Formula	Symmetry	System	Theory	Remark	E$_{surf}$ [J m-2]
V$_{3}$Cr$_{3}$Ge$_{2}$	R32, rhombohedral	(10-10)-oriented surface, 3.8 Å thick film	hybrid DFT (HSE06)	doubtful: it includes the strain energy of another functional's geometry	2.56